Simulation summary

formula & space group & theory & remark & V/N [Å³/atom] \\
\hline
wurtzite MgSe & P63mc & WC & - & 26.2 \\
tetragonal Fe1 Pd1 Pt2 & P4/mmm & DFT-PBEsol & not the ground state & 14.1 \\